{"formula": "fifth transition state in the aqueous cleavage of the Si-N bond of Si(NH2)2F-NHSiH3 (a cluster model of silicon nitride) by water (helped by NH3)", "case": "3 further explicit waters, etchant at 1 mol/L, associative path; at this point: Si-N breaks", "xc": "ωB97M-V/SMD//B3LYP-D4", "Si-N Wiberg bond order (bond to the leaving group)": 0.21, "intrinsic atomic orbital partial charge on the central silicon atom [e]": 1.83, "partial charge on the leaving nitrogen from intrinsic atomic orbital analysis [e]": -0.97}
{"formula": "second transition state in the aqueous cleavage of the Si-N bond of Si(NH2)3-NHBH2 (a cluster model of SiBN) by acid hydrolysis with H3O⁺", "case": "3 further explicit waters, etchant at 1 mol/L, associative path; at this point: 3 H transfers", "xc": "ωB97M-V/SMD//B3LYP-D4", "Si-N Wiberg bond order (bond to the leaving group)": 0.65, "intrinsic atomic orbital partial charge on the central silicon atom [e]": 1.73, "partial charge on the leaving nitrogen from intrinsic atomic orbital analysis [e]": -0.93}
{"formula": "the fourth intermediate in the aqueous cleavage of the Si-N bond of Si(NH2)3-NHSiH3 (a cluster model of silicon nitride) by H2SO4", "case": "3 further explicit waters, etchant at 1 mol/L, its parts already together, associative path; at this point: adduct", "xc": "ωB97M-V/SMD//B3LYP-D4", "Si-N Wiberg bond order (bond to the leaving group)": 0.68, "intrinsic atomic orbital partial charge on the central silicon atom [e]": 1.73, "partial charge on the leaving nitrogen from intrinsic atomic orbital analysis [e]": -1.19}
{"formula": "second transition state in the aqueous cleavage of the Si-N bond of Si(OPO(OH)2)(OH)2-NHSiH3 (a cluster model of nitride in phosphoric acid) by HF", "case": "3 further explicit waters, etchant at 1 mol/L, associative path; at this point: Si-N breaks", "xc": "ωB97M-V/SMD//B3LYP-D4", "Si-N Wiberg bond order (bond to the leaving group)": 0.12, "intrinsic atomic orbital partial charge on the central silicon atom [e]": 1.98, "partial charge on the leaving nitrogen from intrinsic atomic orbital analysis [e]": -0.99}